Computed values

Calculations on a β-Ga₂O₃ film (C2/m phase, (010) orientation, free-standing, 10 cation layers) (2 adsorbed H₂O per face per 69 Å² surface unit cell, indices based on a 12.2 × 3.0 × 5.8 Å unit cell) with r2SCAN+rVV10 (remark: not checked against measurements) yield a longitudinal surface stress along the 5.81 Å edge of the surface cell (negative if compressive) of 0.30 N/m, a surface stress ⊥ 5.81 Å cell edge (+ tensile, − compressive) of 1.18 N/m and an absolute shear surface stress along the 5.81 Å lattice vector of 0.03 N/m.